Computed values

Cl2 Cs1 I1 Li2 in P21/m / PET-MAD-S 1.6 (machine-learned potential) / enthalpy of formation: -1.97 eV atom⁻¹